amorphous Ga-Zn oxide (Ga:Zn = 2:1), Ga atom (bonded to 4 O; 3.79 Å from the defect) at an O vacancy (charge 0; the missing O was bonded to 2 Ga and 1 Zn; nearest metals Ga at 1.7 Å, Zn at 1.7 Å, Ga at 2.4 Å, Ga at 3.2 Å and Ga at 3.5 Å) / r2SCAN meta-GGA (remark: such values missed their lab check; a learned potential made the glass) / ⁷¹Ga NMR quadrupolar coupling parameter C_Q: -11.0 MHz / asymmetry parameter η of the electric field gradient tensor: 0.19
Ga$_2$O$_3$ with an amorphous structure, Ga atom (bonded to 4 O; 3.77 Å from the defect) at an O vacancy (charge +2; the missing O was bonded to 2 Ga; nearest metals Ga at 2.5 Å, Ga at 2.9 Å, Ga at 3.2 Å, Ga at 3.4 Å and Ga at 3.6 Å) / HSE06 on r2SCAN geometries (remark: such values missed their lab check; a learned potential made the glass; includes a lasting rearrangement of the glass) / ⁷¹Ga NMR quadrupolar coupling parameter C_Q: -18.7 MHz